* Cu2HgGeTeS3 [Cm]: hybrid DFT (HSE06) computed direct band gap 0.88 eV